When triethylaluminium adsorbed on a full inhibitor layer of (dimethylamino)trimethylsilane (bound by SiMe3(NMe2) + H* → SiC3H9* + C2H7N; 2.8 per nm²), less one molecule per cell, on amorphous SiO<sub>2</sub> with 4.1 OH per 100 Å² of surface (1.45 nm² surface unit cell, gas-phase pressure of 10 Pa) is calculated with transition-state theory on rev-vdW-DF2//r²SCAN+rVV10 (remark: not checked against measurements; one patch of a glass that a learned potential made; the slab has a lower form; with estimated vibrations), the log10 of the equilibrium site occupancy (fraction of sites) by the intact molecule at 250 °C, neglecting reactions is -7.0.